First-principles data

Hf3Tc2Tl intermetallic (space group P4/mmm, #123) by DFT (r2SCAN) => density 13.68 g/cm³, energy above competing phases -38 meV/atom, states at Fermi level 0.45 per eV per atom
lithium praseodymium sulfide Li3PrS3 (space group R-3, #148) by DFT (r2SCAN) => energy of formation -1.79 eV per atom